First-principles data

1. tetragonal Ca2Ir4MnP3 (P-4m2), Cu_{Ir} defect (site 2 of 3), 25% Cu: MS1 (remark: not the ground state) average DOS within approximately ±0.4 eV of the Fermi level 0.573 states/eV per atom, spin polarization near the Fermi level 5.93 %, cell spin magnetic moment 3.123 μ_B, maximum site-projected spin moment 3.214 μ_B